{"compound": "cyclo[CH(SiCl3)CHCHCHCH] adsorbed on Si/Ti-terminated Ti5Si3(0001)", "method": "r2SCAN+rVV10//rev-vdW-DF2", "remark": "the same calculation in rev-vdW-DF2 missed its lab check; run without spin, with rev-vdW-DF2's change with spin added; the program warned about an electronic state", "adsorption energy E_ads (negative = bound) [eV]": -2.38, "formation energy with HCl(g), SiH4(g), CH4(g) and H2(g) as reference species [eV]": 1.70}
{"compound": "vanadium trialuminide", "space_group": "I4/mmm", "system": "O_i-Vac_Al associate, vacancy on the 4d Al site of the D0₂₂ structure", "method": "r2SCAN", "remark": "not checked against measurements; it's magnetic in only some functionals", "formation energy above that of the most favorable O site, at the Al-rich extreme where the formation energy of a native defect falls to zero [eV]": 3.20, "formation energy above that of the most favorable O site, at the V-rich extreme where the formation energy of a native defect falls to zero [eV]": 0.65, "formation energy relative to the most stable O site, at the midpoint of the chemical potential range [eV]": 1.60}